Simulation summary

Cd4HgO5 in C2/m, N substituting for O (next to 6 Cd), 1 in 15
functional: r2SCAN meta-GGA
ΔE_sub: 4.8 eV

AlMg6Zn in P-6m2, Sn_Al defect, 1 in every 6 substituted
functional: optPBE-vdW
remark: doubtful: it includes the strain energy of another functional's geometry
ΔE_sub: -0.2 eV

TiNbAl2 in I-4m2, Sn substituting for Al (site 1 of 2), 1 in 18
functional: DFT-LDA
remark: doubtful: it includes the strain energy of another functional's geometry
ΔE_sub: 0.3 eV

HgS2TeZn2 in P3m1, Se_Te defect (next to 4 Zn), 1 in every 8 substituted
functional: DFT (PBEsol)
ΔE_sub: -0.7 eV

La4PoTe3 in Pm-3m, Sn_Po defect, 1 in every 4 substituted
functional: HSE06 hybrid DFT
remark: doubtful
ΔE_sub: 0.6 eV

Ag2AlGaO4 in I-4, Si_Ga defect, 1 in every 4 substituted
functional: HSE06 hybrid DFT
remark: doubtful: it includes the strain energy of another functional's geometry
ΔE_sub: -2.6 eV

BaGe7P12 in R-3, Sb_Ge defect (6-fold site), 1 in every 14 substituted
functional: r2SCAN+SOC
ΔE_sub: 0.8 eV

NiPTi in Pnma, Pt_Ni defect, 1 in every 8 substituted
functional: AM05
remark: doubtful: it includes the strain energy of another functional's geometry
ΔE_sub: 0.6 eV

Ti5Al2C3 in R-3m, Ru substituting for Al, 1 in 8
functional: r2SCAN+rVV10
ΔE_sub: 1.5 eV

Mg2IrInO6 in R3, Ni substituting for Ir, 1 in 4
functional: DFT (PBEsol)
remark: not the ground state
ΔE_sub: 0.6 eV

GeSi in P3m1, Sb_Ge defect (site 1 of 3), 1 in every 12 substituted
functional: DFT-LDA
ΔE_sub: 1.0 eV

Ga2STe in Cm, Zn_Ga defect (site 1 of 6), 1 in every 18 substituted
functional: PBEsol+D3
remark: doubtful: it includes the strain energy of another functional's geometry
ΔE_sub: 0.5 eV

Ba2Ga3GeZn4 in C222, Al_Ga defect (5-fold site), 1 in every 9 substituted
functional: HSE06 hybrid DFT
ΔE_sub: 0.4 eV

Ba3MgAg2 in P4/mmm, Au substituting for Ag, 1 in 8
functional: r2SCAN+SOC
ΔE_sub: -1.0 eV

MnRu2W in Fm-3m, Mo_W defect, 1 in every 8 substituted
functional: r2SCAN meta-GGA
remark: doubtful: it includes the strain energy of another functional's geometry
ΔE_sub: 0.3 eV

Ba2Mg4Sn3Sb in P-4m2, Si substituting for Sb, 1 in 4
functional: HSE06 hybrid DFT
remark: doubtful: it includes the strain energy of another functional's geometry
ΔE_sub: 1.2 eV